[r²SCAN+rVV10] amorphous SiO₂ with 4.1 OH groups/nm², O atom (in C4H11O3Si; bonded to H and Si; donating an H bond to O) of the adsorbed product of the step O-Si(OEt)3* + H2O → O-Si(OH)(OEt)2* + EtOH (earlier: Si(OEt)4 binds at O-H and loses OEt as EtOH), adsorbate coverage of 0.69 per nm² (remark: one small patch, and a learned potential made the glass; the surface is metastable, as it has a lower form; the product may have lower forms): d(O–H) = 0.97 angstrom, d(O–Si) = 1.61 angstrom, H-to-acceptor separation in the H bond donated to oxygen = 1.91 angstrom, Δz above the uppermost heavy atom of the adsorbate-free surface = 0.9 angstrom